r²SCAN+rVV10 gives Ba3AlBi3 (Cmce) a rate of change of the band gap with pressure of -40.2 meV/GPa, a calculated volumetric deformation potential of the energy gap of 1.25 eV, a calculated direct band gap deformation potential ∂E_g,dir/∂ln V of 1.25 eV and a K of 31.2 GPa.
DFT (r2SCAN) predicts that Ca2BN2Br (R-3m) has a first-neighbor distance r(B–N) of 1.34 Å, a first-neighbor distance r(Ca–N) of 2.36 Å and a first-neighbor distance r(Ca–Br) of 3.12 Å.